Q: What does r2SCAN+rVV10 give for ZnTi2Sn2O7 [C2/c, monoclinic]?
A: The principal component of the electric field gradient at the zinc site is 3.10 ×10²¹ V/m², the Zn-site field-gradient asymmetry parameter is 0.23, the Zn NQCC (absolute value) is 9.14 MHz, the highest nuclear quadrupole resonance frequency of zinc is 2.71 MHz, the principal component of the electric field gradient at the titanium site is 4.84 ×10²¹ V/m² and the Ti-site field-gradient asymmetry parameter is 0.32.

Task: estimate the r2SCAN meta-GGA result for RuO(SO4) [C2/c].
Answer: effective mass of electrons 0.80 mₑ

Task: estimate the r2SCAN+rVV10 result for C8H11ClCuN2O3S [P-1].
Answer: m_e* at 4° from c 13 mₑ and electron effective mass at 4° from the a axis 43 mₑ

Q: What does r2SCAN meta-GGA give for AgH3F4 [R-3c, rhombohedral]?
A: The Ag 4d orbital occupancy per atom is 10, the VBM-referenced center of mass of the occupied Ag 4d partial DOS is -0.57 eV, the H 1s orbital occupancy per atom is 0.3, the VBM-referenced center of mass of the occupied H 1s partial DOS is -7.84 eV, the F 2p orbital occupancy per atom is 5.6 and the VBM-referenced center of mass of the occupied F 2p partial DOS is -4.42 eV.

Q: What does r2SCAN meta-GGA give for RbCuPa2S5 [I4/mcm, tetragonal]?
A: The magnetization is 0.12 T and the Fermi-level spin polarization is 88 %.

Task: estimate the r2SCAN+rVV10 shifted to the HSE06 gap result for K3Ce2PuSe6 [C2/m, monoclinic].
Answer: long-wavelength index of refraction 2.08, high-frequency dielectric constant 4.34, refractive index at 589 nm 2.15, birefringence Δn at long wavelengths 0.137, birefringence (λ = 589 nm) 0.168 and direct optical absorption onset E_onset at 1 μm⁻¹ 2.83 eV

Q: What does r2SCAN meta-GGA give for Ti4NiGa3 [Pmm2, orthorhombic]?
A: The Ti 3d orbital occupancy per atom is 2.9, the Ti 3d-band center vs. E_F (occupied states) is -1.51 eV, the Ni 3d orbital occupancy per atom is 8.8, the Ni 3d-band center vs. E_F (occupied states) is -2.39 eV, the Ga 4s orbital occupancy per atom is 1.1 and the Ga 4s-band center vs. E_F (occupied states) is -6.95 eV.

Task: estimate the r2SCAN meta-GGA result for Sc3AgZn8 [P3m1, trigonal].
Answer: formation energy from the elements -0.3 eV atom⁻¹

Task: estimate the r2SCAN meta-GGA result for CaTiN2 [R-3m, rhombohedral].
Answer: calculated direct band gap 1.33 eV

Q: What does r2SCAN meta-GGA give for inverse perovskite Sc3InC?
A: The C 2p orbital occupancy per atom is 3.5 and the C 2p-band center vs. E_F (occupied states) is -2.42 eV.

Q: What does HSE06 hybrid DFT give for Ba4Se3S [Pmmm, orthorhombic]?
A: The calculated band gap is 2.9 eV.

Task: estimate the r2SCAN meta-GGA result for Co7Ge3 [C2/m].
Answer: incompressibility 191 GPa